First-principles data

We ran ωB97X-D3(BJ) on the product complex of the gas-phase ligand exchange YCp3 + AlCl3 → YCp2Cl + AlCpCl2 (S = 0) and found that its r(Al–C) for the bond made in the reaction is 2.23 Å and its Mayer bond order for the aluminum–carbon bond established in the course of the reaction is 2.21.